formula & space group & system & functional & remark & result \\
\hline
monoclinic HfO₂ & #14 & Se_O center, on the O site with 3 Hf neighbours at a mean 2.08 Å, net spin 0 μB at charge +4 and 1 μB at charge +3, in a metastable form at charge +4 & DD-r²SCAN & it has rearranged away from the named sites; one charge is never the lowest (negative U); such values missed their lab check & Franck–Condon energy E_FC in final charge state +4, from the ground-state geometry of initial charge state +3 1.96 eV; HR factor, q = +4, starting at the q = +3 geometry 40; effective phonon energy ħΩ in charge state +4, along the +4/+3 configuration coordinate 46 meV; Franck–Condon energy E_FC in final charge state +3, from the ground-state geometry of initial charge state +4 1.96 eV; HR factor, q = +3, starting at the q = +4 geometry 77; effective phonon energy ħΩ in charge state +3, along the +4/+3 configuration coordinate 23 meV \\
beta-Si3N4 & P63/m & Ag on Si's site, net spin 2 μB at charge -1 and 1 μB at charge -2 & HSE06 & such values missed their lab check & Franck–Condon energy E_FC in final charge state -1, from the ground-state geometry of initial charge state -2 0.56 eV; HR factor, q = -1, starting at the q = -2 geometry 11; effective phonon energy ħΩ in charge state -1, along the -1/-2 configuration coordinate 38 meV; Franck–Condon energy E_FC in final charge state -2, from the ground-state geometry of initial charge state -1 0.60 eV; HR factor, q = -2, starting at the q = -1 geometry 11; effective phonon energy ħΩ in charge state -2, along the -1/-2 configuration coordinate 40 meV \\
alpha-quartz SiO₂ & #154 & Br_O center, net spin 0 μB at charge +1 and 1 μB at charge 0 & DD-r²SCAN & from an extrapolated curve; such values missed their lab check & Franck–Condon energy E_FC in final charge state 0, from the ground-state geometry of initial charge state +1 4.36 eV \\
diamond cubic Si & #227 & Se_Si center, net spin 1 μB at charge +1 and 0 μB at charge 0 & DD-r²SCAN & such values missed their lab check & Franck–Condon energy E_FC in final charge state +1, from the ground-state geometry of initial charge state 0 0.02 eV; HR factor, q = +1, starting at the q = 0 geometry 0.52; effective phonon energy ħΩ in charge state +1, along the +1/0 configuration coordinate 37 meV; Franck–Condon energy E_FC in final charge state 0, from the ground-state geometry of initial charge state +1 0.02 eV; HR factor, q = 0, starting at the q = +1 geometry 0.52; effective phonon energy ħΩ in charge state 0, along the +1/0 configuration coordinate 37 meV \\